Calculated properties

rhombohedral Co9HfY2 (space group R-3m); r²SCAN+SOC; Y orbital moment for magnetization along the c axis: -0.014 μ_B; Hf orbital moment for magnetization along the c axis: -0.045 μ_B; orbital magnetic moment of yttrium with spins along the a axis: -0.016 μ_B; orbital magnetic moment of hafnium with spins along the a axis: -0.045 μ_B
tetragonal Pd12CoFe3 (space group P4/mmm); r²SCAN; Vzz(Co): -4.61 ×10²¹ V/m²; electric field gradient asymmetry η at the cobalt nucleus: 0.00; Co quadrupolar coupling constant CQ (absolute value): 46.8 MHz; highest Co NQR frequency: 10.0 MHz
monoclinic IrKF5 (space group C2/c); r²SCAN; Ir quadrupolar coupling constant CQ (absolute value): 248 MHz; highest Ir NQR frequency: 125 MHz
kesterite-type ZnCu2GeS4, at the r2SCAN geometry; G0W0 and the Wannier-Mott model, for the lowest exciton, which may be dark or indirect (remark: with the binding by the Wannier–Mott model); calculated optical gap: 1.83 eV [expt.: band gap 1.85 eV (kesterite, direct)]
monoclinic Ga2InSb3 (space group Cc), Sb antisite on the In site; DD-RSH-CAM; (+/2+) level relative to the valence band maximum: 0.35 eV; (+/2+) level's depth below the conduction band minimum: 0.39 eV
delafossite InAgO2, native Ag interstitial, μi fixed by the host's decomposition phases; r²SCAN with HSE06 band edges; charge-state +1 formation energy (EF at the VB maximum): 0.27 eV
YMn3Ni2 (space group Amm2); r²SCAN; energy above the convex hull: 11 meV atom⁻¹; energy of cohesion: 4.09 eV atom⁻¹; D(EF): 0.62 per eV per atom; Sommerfeld constant without mass enhancement: 8.76 mJ/(mol K²); calculated density: 6.56 g cm⁻³
monoclinic ordered Ga0.75Al0.25N (space group Cm), native Ga interstitial; r²SCAN with HSE06 band edges; emission bandwidth at room temperature for hole capture by a center of charge +1: 0.56 eV